HSE06 on r²SCAN geometries gives an In atom (with a share of the trapped electrons; neighbours O at 2.14, 2.19, 2.30, 2.31 and 2.33 Å; nearest metal Ga at 2.73 Å; 1.95 Å from the defect) at an O vacancy holding one H (charge -1; as H on metal; the missing O was bonded to 2 In and 1 Ga; nearest metals Ga at 1.6 Å, In at 1.9 Å, In at 2.4 Å, In at 3.1 Å and Ga at 3.1 Å) in amorphous In-Ga oxide (In:Ga = 2:1) (remark: such values missed their lab check, which had only other elements; a learned potential made the glass; metals trap two of the electrons, and in HSE06 such forms are almost never as stable as charge +1) a quadrupole coupling C_Q of ¹¹⁵In of 269 MHz and a field-gradient asymmetry η of 0.29.
HSE06 on r²SCAN geometries gives an In atom (bonded to 6 O and 1 H; to 6 O without the defect; 1.91 Å from the defect) at an O vacancy with one H 2.3 Å away (charge -1; as H on metal; the missing O was bonded to 1 In and 2 Zn; the metals nearest to the vacant site are Zn at 1.5 Å, Zn at 1.6 Å, In at 1.8 Å, In at 3.0 Å and In at 3.7 Å) in In-Zn-O in the amorphous phase (In:Zn at. ratio 5:1) (remark: such values missed their lab check, which had only other elements; a learned potential made the glass; it may ionize in a larger cell; metals trap two of the electrons, and in HSE06 such forms are almost never as stable as charge +1; the sign means little, as η is near 1) a quadrupole coupling C_Q of ¹¹⁵In of 228 MHz.